Crystal; Space group; Case; Functional; Remark; Formation energy [eV/atom]
Pt3 S5 Te1; Cm, no. 8; -; r²SCAN+rVV10; doubtful: it includes the strain energy of another functional's geometry; -0.47
Al3 Hf1 Pt3 Zr2; Amm2, no. 38; -; DFT-r2SCAN; -; -1.15
In3 Se2; Fdd2, no. 43; -; PET-MAD-S 1.6 (machine-learned potential); -; -0.40
Fe12 Ga2 Ge1 Si1; I4/mmm, no. 139; -; MACE-MPA-0 (machine-learned potential); -; -0.15
Na2 Nb1 O4 Tl1; I4̄2m, no. 121; -; MACE-MPA-0 (machine-learned potential); doubtful: it relaxed to a cell whose proportions differ from the given one's by over 8%; -2.06
Ni3 Ru1 Y4; P4/mmm, no. 123; -; PET-OMat-S (machine-learned potential); -; -0.37
Co5RuNi6Cu3; P31m; -; DFT-r2SCAN; doubtful: it includes the strain energy of another functional's geometry; 0.05
IrIn5; I4/mcm; -; optB88-vdW; doubtful: it includes the strain energy of another functional's geometry; -0.03
Ge2 Nb2 Ni1; C2/m, no. 12; -; r²SCAN+rVV10; doubtful: it includes the strain energy of another functional's geometry; -0.49
As4 Ca1 In2 Sr2; C2/m, no. 12; -; DFT-HSE06; doubtful: it includes the strain energy of another functional's geometry; -0.91
YBiO4; P2/c; -; DFT (LDA); doubtful: it includes the strain energy of another functional's geometry; -2.41
Ge2 Pt1 S2 Te2; C2/m, no. 12; two-dimensional crystal, 1-layer; r²SCAN+D3(BJ); -; -0.25
O12 Te3 W1; R3̄, no. 148; -; DFT-r2SCAN; doubtful: two programs disagree under PBEsol; -1.33
tetragonal YNbO4; I41/a; -; SevenNet-l3i5 (machine-learned potential); -; -3.09
Hf1 P1 V2; Cmcm, no. 63; -; DFT-PBEsol; -; -0.85
Ag2 Cu3; P4/mmm, no. 123; -; r²SCAN+SOC; doubtful: it includes the strain energy of another functional's geometry; 0.07
Ge2 Ni7 Si1; I4/mmm, no. 139; -; PET-OMat-S (machine-learned potential); -; -0.28
Rh3 Ru3 Ta2; Pm, no. 6; -; r²SCAN+SOC; doubtful: it includes the strain energy of another functional's geometry; -0.41
Ge1 S4 Se4 Sn3; P1, no. 1; -; rev-vdW-DF2; -; -0.32
C3 La4 Se3 Y2; C2/m, no. 12; -; PET-OMat-S (machine-learned potential); -; -1.07
Ir1 Sc1 Y1; Pnma, no. 62; -; DFT-r2SCAN; -; -0.87
Ag5 Al7 Sr1; Imm2, no. 44; -; PET-MAD-S 1.6 (machine-learned potential); -; -0.15
HfZr5N5; C2/m; -; DFT-PBEsol; -; -1.79
Fe4 Mn3; I4mm, no. 107; -; DFT-PBEsol; doubtful; 0.00